Computed values

Within PBEsol ΔSCF on r2SCAN geometries, Lu_Hf-C_O in monoclinic HfO2 [#14] (charge +3, on the O site with 3 Hf at 2.04 to 2.14 Å, atom: O with 3 Hf at 2.13 to 2.25 Å and 1 Lu at 2.21 Å, 2.2 Å from the defect) (remark: such values missed their lab check) is found to have a core-level O 1s binding-energy shift (relative to the same site in the perfect crystal) of 0.79 eV and a core-level O 1s binding-energy shift (relative to the mean over O's sites in the perfect crystal) of 1.02 eV.

An O atom (bonded to 1 Ga and 3 Zn; 3.79 Å from the defect) at an O vacancy (charge +2; the missing O was bonded to 1 Ga and 3 Zn; nearest metals Zn at 2.1 Å, Zn at 2.3 Å, Zn at 2.5 Å, Ga at 3.1 Å and Zn at 3.3 Å) in amorphous Ga-Zn oxide (Ga:Zn = 1:2) was studied in HSE06 on r2SCAN geometries (remark: such values missed their lab check; a learned potential made the glass; includes a lasting rearrangement of the glass), where its quadrupole coupling C_Q of ¹⁷O equals -2.57 MHz.

Within DFT-r2SCAN, an O atom (bonded to 3 In and 1 Ga; 3.93 Å from the defect) at an O vacancy holding one H (charge -1; as H on metal; the missing O was bonded to 2 In and 1 Ga; nearest metals Ga at 1.5 Å, In at 1.8 Å, In at 2.3 Å, Ga at 3.0 Å and Ga at 3.3 Å) in amorphous In-Ga-O with In:Ga = 1:1 (remark: not checked against measurements; a learned potential made the glass; it may ionize in a larger cell; metals trap two of the electrons, and in HSE06 such forms are almost never as stable as charge +1; without the cell's charged background, about 0.2 eV higher per unit of positive charge; with the core hole its sign may differ) is found to have an initial-state O 1s binding-energy shift (relative to its element's mean in the defect-free film) of 0.63 eV and an initial-state O 1s binding-energy shift (relative to the same atom without the defect) of -0.02 eV.

Within HSE06-D3(BJ), the band of the Hf-Cl stretch of Cl bonded to Hf (2 modes per cell) at the reacting site after the step O-HfCl3* + H2O2 → O-HfCl2(OOH)* + HCl (earlier: HfCl4 binds at O-H and loses Cl as HCl) on low-cristobalite SiO2(101) (single-silanol coverage: 4.9 nm⁻²) (supercell cross-section 1.6 nm²) (remark: the product may have lower forms) is found to have a mean length of the stretching bonds of 2.363 Å.

An ordered monolayer of the alcohol C18H38O (R-OH → RO* + H*, R = octadecyl, H* on a surface anion) on bare GaN(10-10) (2.43 molecules per nm², 2 per cell) was studied in r2SCAN+rVV10 on rev-vdW-DF2 geometries (remark: not checked against measurements), where its reaction energy per molecule (from the uncoated surface and the gas, negative if favourable) equals -4.00 eV.

Within ωB97M-V/SMD//B3LYP-D4, the cleavage of the Y–O bond by HCl in water for the YF2(H2O)-OY(OH)2(H2O) cluster model of Y2O3 (route starting with metal binding of the new group, in 1 M pre-associated etchant with 3 extra explicit solvent waters) (remark: this method missed its lab check; the change with temperature is unreliable; the metal has fewer neighbors than in many solids, so may react far more easily than its film; the metal may hold too few waters; ωB97M-V's barriers on metals are below measured ones; forms with a further bridge, which can be much lower, were left out) is found to have a Gibbs energy barrier at 80 °C (largest rise from the reactants or any minimum reached first) of 47.4 kJ/mol and a log10 of the Eyring rate per bond in s⁻¹ (80 °C, 1 mol/L of preassociated etchant) of 5.9.

Within harmonic transition-state theory on RPBE//rev-vdW-DF2, SiH3N(CH3)2* → SiH2N(CH3)2* + H* on F-precovered, Si-terminated tetragonal MoSi2(112) (14.5 F/nm²) (cell cross-section 1.24 nm^2) (remark: the surface itself rearranges; the layer has a lower arrangement that the search missed; the barrier may be too high, as the path starts above the reactants' lowest state; the layer rearranges into a higher form than its reference, and a lower one may exist; may include a further rebuilding of the surface; may be too fast, as any rise to the separated fragments isn't counted; the reactant is unbound in this method, so this means little) is found to have a log10 of the forward rate constant in s⁻¹ (200 °C) of -2.5, a log10 of the forward rate constant in s⁻¹ (300 °C) of 0.3 and a log10 of the forward rate constant in s⁻¹ (400 °C) of 2.3.

the vapor-phase conversion of IrCl(CO)2 into Ir(C2H5)ClI(CO)2 via CH3CH2I oxidative addition was studied in PW6B95-D3(BJ)//ωB97X-D3(BJ) (remark: the same calculation in ωB97M-V missed its lab check on transition metals' reaction enthalpies), where its reaction enthalpy at 298 K equals -114.3 kJ/mol.

Within ωB97M-V/SMD//B3LYP-D4 with no outer waters, [Au(C3H2O4)(OH)(H2O)](aq) (square planar, singlet, ligand bound by 2 carboxyl O; ligand, in any protonation state: malonate) is found to have a lowest Wiberg bond order from Au to the ligand's carboxyl O of 0.36, a highest Wiberg bond order from Au to the ligand's carboxyl O of 0.48, a Wiberg bond order from Au to hydroxide of 0.53 and a Wiberg bond order from Au to water of 0.30.

Within RPBE//rev-vdW-DF2, the reaction Mo(CH2CHCH2)Cp(CO)2* → Mo(CH2CHCH2)Cp(CO)* + CO* on Mo(110) precovered with 9.1 CO per nm² (cell cross-section 1.75 nm^2) is found to have an energy of the transition state less that on the clean surface, both relative to the gas of 4.93 eV.

A Zn atom (bonded to 4 O at 1.92 to 2.03 Å) in amorphous Ga-Zn oxide (Ga:Zn = 1:5) (defect-free, quenched sample 4) was studied in r2SCAN with semicore states (remark: such values missed their lab check; a learned potential made the glass), where its quadrupole coupling C_Q of ⁶⁷Zn equals 15.9 MHz.

the reaction Rh(C2H4)* → Rh* + C2H4* on Rh(100) was studied in harmonic transition-state theory on rev-vdW-DF2 (remark: this method missed its lab check on barriers; an earlier saddle may be higher), where its log10 of the forward rate constant in s⁻¹ (200 °C) equals 8.7, its log10 of the forward rate constant in s⁻¹ (300 °C) equals 9.4, its log10 of the forward rate constant in s⁻¹ (400 °C) equals 9.8 and its log10 of the backward rate constant in s⁻¹ (300 °C, per site at unit coverages) equals 10.3.